Calculated properties

| Compound | Space group | Method | Remark | Formation energy per atom [eV/atom] | experimental value |
|---|---|---|---|---|---|
| La2Rh | P-3m1 | PET-OMat-S (machine-learned potential) | - | -0.53 | - |
| S1 Te3 Zn4 | P3m1, No. 156 | PET-MAD-S 1.6 (machine-learned potential) | - | -0.64 | - |
| PdSb2 | Pnnm | PET-MAD-S 1.6 (machine-learned potential) | - | -0.33 | - |
| perovskite LiNiH3 | - | RPA@r2SCAN | - | -0.16 | - |
| LaPd4Al3 | R-3m | PBEsol | - | -0.87 | - |
| Ge3 Si11 | R3m, No. 160 | PBEsol | - | 0.01 | - |
| As2 Co2 Sr1 | I4/mmm, No. 139 | r2SCAN+rVV10 | - | -0.63 | - |
| I6 Pb1 Tl1 Y1 | P312, No. 149 | LDA | - | -1.29 | - |
| Ba1 In2 | P63/mmc, No. 194 | LDA | - | -0.61 | - |
| Al1 Mo2 Rh1 | Cmmm, No. 65 | LDA | - | -0.20 | - |
| Al3 Ga4 N7 | R3m, No. 160 | PBEsol | - | -0.95 | - |
| Ga1 Mg1 Pd2 Sr1 | I-4m2, No. 119 | HSE06 | - | -0.73 | - |
| Hf6 Pd4 Ti1 Zr1 | I4mm, No. 107 | r2SCAN | - | -0.50 | - |
| Pb7 S2 Se1 Te4 | R3m, No. 160 | LDA | - | -0.44 | - |
| BeZnTe2 | Cm | PET-OMAD-S (machine-learned potential) | - | -0.37 | - |
| Ag1 F6 Li1 Pb1 | P312, No. 149 | r2SCAN | - | -2.09 | - |
| Ag3 Na1 S4 Ti1 | P-43m, No. 215 | LAK | - | -0.89 | - |
| Ag4 Eu1 Mg2 Sr5 | I4/mmm, No. 139 | PBEsol | - | -0.17 | - |
| Ge5 N8 Sn1 | R-3m, No. 166 | PET-MAD-S 1.6 (machine-learned potential) | - | 0.00 | - |
| BaMgPH | P63mc | r2SCAN | - | -0.95 | - |
| Ge1 Si1 Ta2 Zr2 | P4mm, No. 99 | r2SCAN | - | -0.30 | - |
| Mo5 Ta3 | C2, No. 5 | AM05 | doubtful: it includes the strain energy of another functional's geometry | -0.15 | - |
| ScGe2SbSe5 | P3m1 | r2SCAN | doubtful: it includes the strain energy of another functional's geometry | -0.65 | - |
| B1 Hf1 | Cmcm, No. 63 | HSE06 | doubtful: it includes the strain energy of another functional's geometry | -0.80 | B1 Hf1 (phase not stated): formation enthalpy -47 kcal/mol (298 K) |